r2SCAN+rVV10 gives a neutral Pd vacancy (site 1 of 4) in Nb2Pd9Bi (P4/mmm) (24-atom cell, from the pure elements) a formation energy of 0.7 eV.

r2SCAN meta-GGA gives a neutral Be-on-Li antisite in LiBeAs (P63mc) (72-atom cell, from the pure elements) a formation energy of 3.1 eV.

HSE06 hybrid DFT predicts that a neutral Zr vacancy (3-fold site) in Zr4AlN2 (Cmcm) (28-atom cell, from the pure elements) (remark: doubtful: it includes the strain energy of another functional's geometry) has a formation energy of 2.8 eV.

HSE06 hybrid DFT gives a neutral O vacancy (site 2 of 2) in LaY3O6 (R3, rhombohedral) (30-atom cell, chemical potentials of the pure elements) (remark: doubtful: it includes the strain energy of another functional's geometry) a formation energy of 6.6 eV.

DFT (PBEsol) predicts that a neutral native Y interstitial in ordered YTe0.5Se0.5 (P6_3/mmc, hexagonal) (32-atom cell, chemical potentials of the pure elements) has a formation energy of 4.0 eV.

DFT (PBEsol) predicts that a neutral Si vacancy (site 3 of 3) in a sheet of SiAs (in the arsenic-rich limit, using a cell of 36 atoms) has a formation energy of 1.9 eV.

PET-OMAD-S (machine-learned potential) predicts that a neutral P vacancy (site 3 of 3) in In5P3AsSb (Cm, monoclinic) (30-atom cell, chemical potentials of the pure elements) has a formation energy of 2.2 eV.

HSE06 hybrid DFT predicts that a neutral Sr vacancy (site 2 of 2) in SrAs (P-6m2, hexagonal) (in the arsenic-rich limit, using a cell of 32 atoms) (remark: doubtful: it includes the strain energy of another functional's geometry) has a formation energy of 2.4 eV.

PET-OMat-S (machine-learned potential) predicts that a neutral native S interstitial in CuPS (Pnma, orthorhombic) (24-atom cell, chemical potentials of the pure elements) has a formation energy of 1.5 eV.

DFT (PBEsol) predicts that a neutral Rh vacancy in LaRh2CoGa4 (R-3m, rhombohedral) (32-atom cell, chemical potentials of the pure elements) has a formation energy of 1.7 eV.

DFT (PBEsol) gives a neutral Ge vacancy in Mn5B2Ge (Fmmm, orthorhombic) (32-atom cell, chemical potentials of the pure elements) a formation energy of 2.8 eV.

r2SCAN meta-GGA predicts that a neutral Zn vacancy in CdZn3Se3Te (R3m, rhombohedral) (32-atom cell, chemical potentials of the pure elements) has a formation energy of 3.2 eV.

PET-OMat-S (machine-learned potential) predicts that neutral Cr on the As site in CrCo5As (P4/mmm, tetragonal) (28-atom cell, chemical potentials of the pure elements) has a formation energy of 2.2 eV.

r2SCAN meta-GGA gives neutral As on the Sb site (site 2 of 2) in Ga7PAs4Sb2 (C2, monoclinic) (28-atom cell, chemical potentials of the pure elements) a formation energy of -0.6 eV.

optB88-vdW predicts that neutral Y on the Bi site (site 2 of 4) in Y4Rh3Bi8 (P-4m2, tetragonal) (30-atom cell, chemical potentials of the pure elements) (remark: doubtful: it includes the strain energy of another functional's geometry) has a formation energy of -0.5 eV.

BLYP gives neutral N on the C site in NaHCN2 (Pbcm, orthorhombic) (40-atom cell, chemical potentials of the pure elements) (remark: doubtful: it includes the strain energy of another functional's geometry) a formation energy of 2.9 eV.

DFT-LDA predicts that a neutral Ni vacancy (site 2 of 3) in Ca2Ni3P4 (P-4m2, tetragonal) (36-atom cell, chemical potentials of the pure elements) (remark: doubtful: it includes the strain energy of another functional's geometry) has a formation energy of 1.5 eV.

r2SCAN meta-GGA predicts that neutral W on the Zr site in ZrWN2 (P-6m2, hexagonal) (32-atom cell, chemical potentials of the pure elements) has a formation energy of 3.4 eV.

DFT-LDA gives a neutral Si vacancy in Ge11Si (Pm, monoclinic) (in the silicon-rich limit, using a cell of 48 atoms) (remark: doubtful: it includes the strain energy of another functional's geometry) a formation energy of 2.8 eV.

PET-MAD-S 1.6 (machine-learned potential) predicts that neutral Ge on the Si site (site 2 of 10) in Sn3GeSi10 (Cm, monoclinic) (42-atom cell, chemical potentials of the pure elements) has a formation energy of -0.1 eV.

r2SCAN meta-GGA predicts that a neutral Rh vacancy in SrRh4P3 (P4/mmm, tetragonal) (32-atom cell, chemical potentials of the pure elements) has a formation energy of 2.1 eV.

SCAN+rVV10 predicts that neutral Ge on the Ir site (4-fold site) in Y4Ir7Ge6 (Im-3m, cubic) (34-atom cell, chemical potentials of the pure elements) (remark: doubtful: it includes the strain energy of another functional's geometry) has a formation energy of 0.8 eV.

HSE06 hybrid DFT predicts that neutral Cd on the K site (6-fold site) in K2Cd3SnP4 (P1, triclinic) (30-atom cell, chemical potentials of the pure elements) (remark: doubtful: it includes the strain energy of another functional's geometry) has a formation energy of 2.0 eV.

MACE-MPA-0 (machine-learned potential) predicts that neutral O in an interstitial position in PtCu8 (I4/mmm, tetragonal) (27-atom cell, chemical potentials of the pure elements) has a formation energy of 0.0 eV.